We ran DFT-r2SCAN on La2AgAl2 [C2/m, No. 12] and found that its field gradient Vzz (Ag) is 18.1 ×10²¹ V/m² and its field gradient's asymmetry (Ag) is 0.02. We ran DFT-r2SCAN on YMg2Cu3 [P63/mmc, No. 194] and found that its reflectance (450 nm) is 48 %, its reflectance (550 nm) is 59 %, its reflectance (633 nm) is 72 % and its reflectance (650 nm) is 73 %. When HfTa4Fe5 [P4/mmm, No. 123] is calculated with DFT-r2SCAN, the mean Bader charge (Hf) is 1.27 e, the mean Bader charge (Ta) is 0.84 e and the mean Bader charge (Fe) is -0.93 e. Experiment gives VF3 (R-3c) a formation enthalpy of -1297 kJ/mol, or -3.3606 eV/atom (298.15 K). When VF3 [P21/c, No. 14] is calculated with r2SCAN+U, the formation energy is -3.19 eV per atom.